DFT results

We ran RPBE on P at the fcc Cu Σ9 (114)[1-10] symmetric tilt GB (1.08 nm² per solute atom) (remark: the same calculation in r2SCAN missed its lab check) and found that its segregation energy at the preferred site with respect to the substitutional position in bulk Cu (negative = exothermic) is -0.32 eV.
We ran r2SCAN on Ga at the coincidence interface of Cu(111) with Ti-terminated TiN(111) (one solute atom per 0.66 nm², matched at 4:3 surface cells, rotated by 30°, TiN strained by -2.4% and -2.4%) (remark: not checked against measurements; an idealized interface, with no sites tried inside the TiN) and found that its segregation energy at the preferred site with respect to the substitutional position in bulk Cu (negative = exothermic) is -0.31 eV.